| Compound | Symmetry | Case | Theory | Remark | Energy of substitution [eV] |
|---|---|---|---|---|---|
| B2 PdAl | Pm-3m | Sn substituting for Pd, 1 in 16 | PBEsol | doubtful | 2.94 |
| Ba2MgAl3Ge4 | C222 | Pb substituting for Al (5-fold site), 1 in 9 | PBEsol | - | 0.85 |
| GeSi<sub>2</sub>C<sub>2</sub>Sn | P6<sub>3</sub>mc | As atom occupying a Sn lattice site, substituted fraction x = 1/8 | PET-OMat-S (machine-learned potential) | - | 1.05 |
| La<sub>2</sub>CaSi<sub>2</sub> | P4/mbm | Zn atom occupying a Si lattice site, substituted fraction x = 1/12 | r2SCAN | - | 1.46 |
| BiCuPd<sub>6</sub> | P4/mmm | Pb atom occupying a Bi lattice site, substituted fraction x = 1/4 | BLYP | doubtful: it includes the strain energy of another functional's geometry | -0.02 |
| Ga<sub>2</sub>Cu<sub>9</sub>Sc | R-3m | Al atom occupying a Ga lattice site, substituted fraction x = 1/8 | HSE06 | - | -0.23 |
| La<sub>2</sub>BaS<sub>4</sub> | I-42d | Sb atom occupying a S lattice site, substituted fraction x = 1/16 | PBEsol | doubtful | 3.41 |
| Zn<sub>2</sub>SiO<sub>4</sub> (zinc orthosilicate) | I-42d | Bi atom occupying a Zn lattice site, substituted fraction x = 1/8 | r2SCAN | - | 3.95 |
| GaCu<sub>7</sub>Si<sub>2</sub> | I4/mmm | Pb atom occupying a Ga lattice site, substituted fraction x = 1/5 | PBEsol | - | 0.98 |
| AlGa<sub>5</sub>N<sub>5</sub>As | Cm | O atom occupying a N lattice site (site 3 of 5), substituted fraction x = 1/15 | r2SCAN | - | -0.96 |
| Al<sub>4</sub>Cu<sub>2</sub>Ir<sub>2</sub>Ru | C2 | Co atom occupying a Ru lattice site, substituted fraction x = 1/4 | PBEsol | - | -0.55 |
| Pt<sub>4</sub>CoFe<sub>5</sub> | Pmmm | Ni atom occupying a Co lattice site, substituted fraction x = 1/4 | PET-OMat-S (machine-learned potential) | - | -0.23 |